Calculated properties

tetragonal Ac3CrN5 (actinium chromium nitride) (I4/mcm)
functional: r2SCAN
V/N: 16.2 Å³ per atom